crystal; system; method; remark; quadrupole coupling C_Q of ¹⁷O [MHz]
amorphous InGaZnO_x (In/Ga/Zn molar ratio 2/3/1); "O atom (bonded to 1 In and 2 Ga; 2.84 Å from the defect) at interstitial H (charge -1; as a hydroxyl; nearest metals Ga at 2.3 Å, Ga at 2.4 Å, In at 2.7 Å, In at 2.8 Å and In at 3.0 Å)"; LAK on r²SCAN geometries; "such values missed their lab check; a learned potential made the glass; metals trap two of the electrons, and in HSE06 such forms are almost never as stable as charge +1; includes a lasting rearrangement of the glass"; 4.70